First-principles data

Calculations on a C atom (in C2H6N; bonded to 3 H and N; one of 2 alike) of reacted Hf(NMe2)4 (split into C6H17HfN3 (on N and Si), H (on N) and C2H6N (on Si)) on bare β-Si3N4(10-10) (coverage 0.76 per nm²) with r2SCAN ΔSCF on r2SCAN+rVV10 geometries (remark: its lab check passed, but had no case like this; other products may be lower) yield a C 1s BE (vs. E_vac of the adsorbate-free surface, one-point calibration to experiment) of 291.55 eV.
Calculations on one Cl2 molecule in normal-density amorphous SiO₂ generated by bond switching (at one cell's bottleneck, in a ring of 8 Si and 8 O atoms, centred 2.08 Å from the nearest atom of the undisturbed glass, closest contact Cl to O 2.68 Å) with rev-vdW-DF2 on r2SCAN+rVV10 geometries (remark: not checked against measurements; the glass is a bond-switching model) yield an activation energy for permeation, from the gas phase to the top of the easiest path through the glass of 1.61 eV and an activation energy for diffusion, from the most stable site to the top of the easiest path through the glass of 2.01 eV.
With HSE06 + transition-state theory with a kT/h prefactor, we obtain for a near-interface Si dangling bond with three O neighbours in SiO₂/Si(001) (model 4) (3.3 Å into the amorphous SiO2 from interface 1, total charge +1, reaction: Si-H + H on an anion → bare Si + H2) (remark: one path at one site in one model; this method missed its lab check) a lg(kf/s⁻¹), ZPE-corrected, at 125 °C of 1.8, a lg(kf/s⁻¹), ZPE-corrected, at 400 °C of 6.6, a log10 of the ZPE-corrected reverse rate constant in s⁻¹ at 125 °C of 10.5 and a log10 of the ZPE-corrected reverse rate constant in s⁻¹ at 400 °C of 11.7.
With PBEsol on r2SCAN geometries, we obtain for dissolved Sn in Ta4N5 in I4/m (rich limits set by the pure elements or spontaneous vacancies, ignoring other compounds) (remark: not checked against measurements) an activation energy for interstitial diffusion at equilibrium under Ta-rich conditions, referenced to the most stable site of 5.52 eV and an activation energy for interstitial diffusion at equilibrium under N-rich conditions, referenced to the most stable site of 7.59 eV.
With rev-vdW-DF2, we obtain for dissociation of adsorbed Pt(CO) into adsorbed Pt and adsorbed CO on Si-terminated PtSi(011) (axes b < a < c) precovered with 15.8 Si atoms/nm² (1.58 nm² cell) (remark: this method missed its lab check on clean surfaces' barriers; the search may have missed a lower arrangement of the layer) a change in transition-state energy from the clean surface, with both energies relative to the gas of -0.95 eV.
Calculations on the gas-phase abstraction Sc(Me-amd)3 + OH → Sc(CH3NC(CH2)NCH3)(Me-amd)2 + H2O (Me-amd: N,N'-dimethylacetamidinate) with ωB97X-D3(BJ) yield a distance between the C and H atoms of the reacting bond in the first reactant of 1.10 angstrom, a Mayer bond order of the reacting C-H bond in the first reactant of 0.94, a Hirshfeld stockholder charge of the first reactant's scandium atom of 0.50 e and a q(C) at the reaction center of reactant 1 (Hirshfeld) of -0.10 e.
Calculations on an unsupported 0.67-nm-thick nanosheet with (101) faces, made of Os₂Al₃ intermetallic in No. 139 (11 atomic layers, both faces Al-terminated and cut 0.59 Å above the next Al layer) with PBEsol on rescaled r2SCAN geometries (remark: this method missed its lab check on elements' work functions) yield a workfunction ϕ of 3.91 eV.
With RPBE, we obtain for V diffusion along the Σ7 (21-30)[0001] symmetric tilt grain boundary in hcp Ru (remark: the same calculation in r2SCAN missed its lab check; may depend on the cell's width) an activation energy difference relative to bulk diffusion, along the easiest direction of -2.54 eV and an effective boundary activation energy with segregation, Qgb + E_seg, minus the bulk activation energy (lowest-Q direction) of -2.95 eV.
With PBE0-D3(BJ)//ωB97X-D3(BJ), we obtain for the gas-phase dissociative electron attachment e⁻ + Se(NH2)(OtBu) → Se(OtBu) + NH2⁻ (remark: not checked against measurements) a thermochemical threshold at 0 K of 1.97 eV.
With DFT-HSE06, we obtain for C_As–V_As in ZB GaAs (net spin 0 μB at charge 0 and 1 μB at charge -1, in a metastable form at charge 0) (remark: one charge is never the lowest (negative U)) an acceptor ionization energy (-1/0) of 1.12 eV and a transition level ε(-1/0) measured down from the CBM of 0.23 eV.
With DFT-r2SCAN, we obtain for a near-interfacial O vacancy in the am-Al₂O₃/ZnO(112̄0) heterostructure (3.8 Å into the ZnO from interface 1, at a site bonded to 4 Zn) (remark: one site in one model; shallow levels aren't counted) a stable charge state at the VBM of ZnO of 2 e and a favored charge state under n-type-limit conditions, EF = EC of ZnO of 0.00 e.
Calculations on O interstitial defect in a low-density amorphous InGaZnO₄ network (5.53 g cm⁻³) (at a site where it rests at charge 0 as a peroxide ion, with O bonded to Zn at 2.00 Å, Ga at 2.05 Å, In at 2.38 Å, and O bonded to Zn at 1.97 Å, Zn at 2.11 Å) with DFT-r2SCAN (remark: a learned potential made the glass; not checked against measurements, and a related check on crystals missed; one site in one model; includes a lasting rearrangement of the glass) yield a transition level ε(-2/0) measured from the VBM of 0.51 eV.
With DD-PBE0 on HSE06 geometries, we obtain for Au on Si's site in 4H-SiC in P63mc (4H polytype, charge -2, spin 1/2, on the hexagonal site of Si, about Cs symmetry, nucleus: C with 4 Si at 1.87 to 1.90 Å, 4.79 Å from the atom with the most spin, mean of 4 alike) an A_iso(¹³C) of 4.67 MHz, a b(¹³C) (where A∥ = a + 2b) of 1.22 MHz and a Voronoi atomic spin population ρ of 0.011 electrons.
Calculations on the reaction 9 W(s) + WH2Cp2(g) → 10 WC(s) + 6 H2(g) with r2SCAN+rVV10//rev-vdW-DF2 (remark: this method missed its lab check, putting depositions too far uphill) yield a ΔEel for the reaction of -6.09 eV, a ΔG at 200 °C with each gas at 1 bar of -9.73 eV, a ΔG at 300 °C with each gas at 1 bar of -10.22 eV and a ΔG at 400 °C with each gas at 1 bar of -10.72 eV.
With HSE06 on r2SCAN geometries, we obtain for an O atom (bonded to 3 In and 1 Ga; 2.71 Å from the defect) at an O vacancy holding two H (charge 0; as two H on metals; the missing O was bonded to 3 In and 1 Ga; nearest metals In at 2.1 Å, Ga at 2.2 Å, In at 2.3 Å, In at 2.4 Å and In at 3.3 Å) in a-InGaO (In:Ga = 3:1) (remark: such values missed their lab check; a learned potential made the glass) a C_Q (e²qQ/h) of ¹⁷O of 1.91 MHz.
With PBEsol ΔSCF on HSE06 geometries, we obtain for an O atom (bonded to 1 Si at 1.64 Å and 2 Zr at 2.08 to 2.75 Å; 3.5 Å from the defect's centre; 0.9 Å into the amorphous SiO2 from the interface) at interstitial H (charge +1; 2.0 Å into the amorphous SiO2 from the interface) in a stack of amorphous ZrO₂/amorphous SiO₂ heterostructure (remark: atoms' shifts narrowly missed their lab check; one small model of the interface; includes this model's interface dipole) an O 1s chemical shift from the average binding energy in the bulk-like region of the amorphous ZrO₂ in the absence of the defect of 0.88 eV, an O 1s initial-state shift with respect to the average binding energy in the interior of the amorphous ZrO₂ without the defect of 0.17 eV and a final-state shift ΔEFS(O 1s) vs. the mean line inside a-ZrO₂ without the defect of 0.71 eV.